crystal, symmetry, case, theory, result
NbMoPd2Si2, Pmn21, "neutral vacant palladium site (Va_Pd) (site 1 of 2), 24-atom cell", PBE, electronic DOS in a window of about ±0.4 eV centered on the Fermi energy 0.541 states/eV per atom
FeCoB, Fmmm, "carbon-on-boron substitution (C_B), 12.5% C", PBE, electronic DOS in a window of about ±0.4 eV centered on the Fermi energy 0.868 states/eV per atom; spin polarisation in the vicinity of the Fermi level -34.53 %; total spin moment per cell 23.81 μ_B; highest spin moment of any atom 1.992 μ_B